The (10-10) surface of Sm2Co7B3 (P6/mmm) (CoB3 termination above 8 Co) was studied in DFT-r2SCAN, where its work function equals 5.0 eV.

Within r²SCAN+rVV10, the (100) surface of Sc5Bi4Te (I4/m) (ending in half a plane of ScTe over ScBi) is found to have a work function of 3.7 eV.